formula & space group & system & method & remark & result \\
\hline
C & Fd-3m & vacancy of C next to interstitial H, in its lowest form at each charge & HSE06 & - & E(0/1−) - E_VBM 2.35 eV; shift per unit pressure of the (0/-1) defect level measured from the valence band edge, E_T − E_V -2 meV/GPa; d[E_C − ε(0/-1)]/dP 8 meV/GPa \\
gaseous SbO2Cl & - & name: chlorodioxoantimony & ωB97M-V without VV10//ωB97X-D3(BJ) & not checked against measurements & static electronic polarizability (α_xx + α_yy + α_zz)/3 8.65 Å³ \\
wurtzite ZnO & P63mc & interstitial O, charge 0, C1 but nearly Cs symmetry, local vibrational mode: the 3rd highest of 4, an asymmetric Zn-O-Zn stretch & r²SCAN & may lie within the host's longitudinal optical band & kinetic energy distribution (KED) fraction for the O atom in the defect 0.70; higher of the kinetic energy distribution (KED) fractions for the 2 zinc atoms 1.94 Å from the defect's oxygen 0.03; lower of the kinetic energy distribution (KED) fractions for the 2 zinc atoms 1.94 Å from the defect's oxygen 0.03; angle of the mode eigenvector to the crystallographic c axis at the defect's oxygen atom 89 deg \\
α-cristobalite SiO2(101) with 4.9 single silanols per nm² & - & band of the symmetric C-H stretch of CH3 bonded to Si (2 modes per cell) at the reacting site after the step O-H* + SiMe2(NMe2)2 → O-SiMe2(NMe2)* + HNMe2, 1.6 nm² cell & PBEsol & not checked against measurements; the product may have lower forms; rough, from few k-points & IR band intensity per simulation cell (sum over both field directions parallel to the surface) 3.5 km/mol \\
In-Ga-Zn oxide (amorphous, 4:2:3 metal atomic ratio) & - & H atom (of a hydroxyl; nearest O at 0.971 and 2.35 Å; its O has In at 2.30 Å (which has 6 O), In at 2.33 Å (5 O), In at 2.33 Å (5 O)) at interstitial H (charge -1; as a hydroxyl; nearest metals Zn at 2.5 Å, In at 2.7 Å, In at 2.7 Å, In at 2.9 Å and Ga at 3.1 Å) & r²SCAN & such values missed their lab check, which had only other elements; a learned potential made the glass; it may ionize in a larger cell; metals trap two of the electrons, and in HSE06 such forms are almost never as stable as charge +1 & ²H C_Q 0.285 MHz; quadrupolar asymmetry 0.01 \\
In-Ga-Zn oxide (amorphous, 1:1:2 metal atomic ratio) & - & O atom (of a hydroxyl; neighbours Zn at 1.98 Å (which has 4 O), In at 2.19 Å (5 O), In at 2.53 Å (6 O); H at 0.970 Å; 0.97 Å from the defect) at interstitial H (charge +1; as a hydroxyl; nearest metals Zn at 2.3 Å, In at 2.6 Å, In at 2.8 Å, Ga at 2.8 Å and Zn at 3.3 Å) & LAK on r²SCAN geometries & such values missed their lab check; a learned potential made the glass & C_Q (e²qQ/h) of ¹⁷O -6.67 MHz; quadrupolar asymmetry 0.27 \\
amorphous InGaZnO4 of low density (5.53 g/cm³) & - & O atom (bonded to 2 In and 1 Ga; 2.80 Å from the defect) at an O vacancy (charge 0; the missing O was bonded to 3 In and 1 Ga; nearest metals In at 1.5 Å, Ga at 1.8 Å, In at 2.6 Å, In at 2.7 Å and Ga at 3.2 Å) & r²SCAN & such values missed their lab check; a learned potential made the glass; includes a lasting rearrangement of the glass & C_Q (e²qQ/h) of ¹⁷O 6.56 MHz; quadrupolar asymmetry 0.11 \\
β-Si3N4 (0001) facet functionalized with NH2 at 6.0/nm² and NH at 6.0/nm² & - & C atom (in C10H24MoN3; bonded to 3 H and N; one of 2 alike) of the adsorbed product of the step N-H* + Mo(NtBu)2(NMe2)2 → N-Mo(NtBu)2(NMe2)* + HNMe2, θ = 0.67 nm⁻² & r²SCAN ΔSCF on r²SCAN+rVV10 geometries & not checked against measurements; the product may have lower forms & core-level C 1s binding-energy shift (relative to C bonded to 3 H and N in gaseous Mo(NtBu)2(NMe2)2) -1.01 eV; initial-state part of the C 1s shift (relative to C bonded to 3 H and N in gaseous Mo(NtBu)2(NMe2)2) -0.08 eV; final-state (screening) part of the C 1s shift (relative to C bonded to 3 H and N in gaseous Mo(NtBu)2(NMe2)2) -0.93 eV \\
ZnBr on W(110) & - & - & rev-vdW-DF2 & this method missed its lab check; some starts fell apart, so it may be short-lived & formation energy, ΔE_form, using solid Zn, HBr gas and H2 gas as references -2.09 eV \\
reaction Ge(GeH3)3-GeH3 + OH⁻ (Ge-Ge cleavage, aqueous, Ge cluster model) & - & 3 additional explicit water molecules, 1 M etchant, direct pathway without adduct formation & LC-ωPBE-D3(BJ)/SMD//B3LYP-D4 & this method missed its lab check & Gibbs free energy of the reactant complex relative to the separated reactants at 25 °C 28.3 kJ mol⁻¹; ΔG‡ relative to separated reactants at 25 °C (TS1: Ge–O forming, Ge–Ge breaking, H transfer) 112.3 kJ mol⁻¹; free energy at 25 °C of the bond-cleaved intermediate with a new group on the centre, relative to the isolated reactants 114.2 kJ mol⁻¹; relative Gibbs energy of TS2 (hydrogen transfer, 25 °C, separated reactants as zero) 132.0 kJ mol⁻¹; Gibbs free energy of the product complex relative to the separated reactants at 25 °C 49.8 kJ mol⁻¹ \\
amorphous SiOCN with 11% H (modelled as Si40O40N18C10H14) & - & one HCl molecule, at one cell's lowest site, centred 2.77 Å from the nearest atom of the undisturbed glass, closest contact H to O 1.99 Å & r²SCAN on r²SCAN+rVV10 geometries & not checked against measurements; the glass is a bond-switching model; for the intact gas, which may also react with the glass & ΔE_sol (free gas → dissolved state, negative if exothermic) -0.30 eV \\
initially bare TiN(100), after adsorbing 8.4 F per nm² & - & removal of one surface atom as TiF4(g), 0.71 nm² cell & RPBE//r²SCAN+rVV10 & not checked against measurements; an upper bound & energy required for removal at the least strongly held site found, any ligands being taken from the surface 1.70 eV \\
In-Ga-Zn oxide (amorphous, 2:1:1 metal atomic ratio) & - & O atom (bonded to 3 In and 1 Zn at 1.96 to 2.31 Å), no defects, quench #6 & r²SCAN & such values missed their lab check; a learned potential made the glass & C_Q (e²qQ/h) of ¹⁷O 0.88 MHz; quadrupolar asymmetry 0.49 \\
non-crystalline HfO2 with 6.7 surface OH groups per square nanometer & - & reaction HCOOH → O2CH* + H* (by O-H scission), 1.19 nm² supercell & r²SCAN+rVV10 & one patch of a glass that a learned potential made; other bonds change too & H-O distance of the bond formed in the reaction, in the product geometry 0.98 Å; O-Hf distance of the bond formed in the reaction, in the product geometry 2.28 Å \\
hexagonal CaGaSn & P63/mmc, #194 & r2SCAN-relaxed structure & r²SCAN + Boltzmann transport with a constant mean free path & not checked against measurements & transverse orbital magnetoresistance Δρ/ρ at Bλ = 100 T nm (averaged over three axes) 1.3 %; transverse orbital magnetoresistance Δρ/ρ at Bλ = 1000 T nm (averaged over three axes) 79 %; ordinary (orbital) longitudinal magnetoresistance averaged over three axes at a field–mean-free-path product of 100 T nm 0.23 %; ordinary (orbital) longitudinal magnetoresistance averaged over three axes at a field–mean-free-path product of 1000 T nm 4.1 % \\
amorphous ternary oxide containing indium and zinc in a mole ratio of 1 to 3 & - & O atom (bonded to 2 In and 2 Zn; 3.90 Å from the defect) at an O vacancy holding two H (charge 0; as two H on metals; the missing O was bonded to 1 In and 3 Zn; nearest metals Zn at 2.1 Å, Zn at 2.1 Å, Zn at 2.3 Å, In at 2.3 Å and Zn at 3.2 Å) & r²SCAN & not checked against measurements; a learned potential made the glass; with the core hole its sign may differ & initial-state contribution to the O 1s binding energy shift from the average over O atoms in the defect-free film -0.05 eV; initial-state ΔBE(O 1s) vs. the same atom without the defect -0.04 eV \\